Calculated properties

Formula; Space group; experiment; Method; Result
Zr₃BN; Cmcm; -; linear response in r2SCAN; dimensionless e-ph coupling constant 0.50
Al₂Ca₃Ge₃O₁₂; Ia3̄d; density = 4.37 g/cm³ (garnet, powder, buoyancy in n-octane); r2SCAN; "mass density 4.36 g/cm3; ΔE vs. competing phases -53 meV atom⁻¹; atomization energy per atom 5.74 eV/atom"